optPBE-vdW run on KLi2P [Fm-3m, #225] finished: enthalpy of formation = -0.47 eV atom⁻¹
LDA run on Ta2Nb2Pt [Cm, #8] (remark: doubtful: it includes the strain energy of another functional's geometry) finished: enthalpy of formation = -0.26 eV atom⁻¹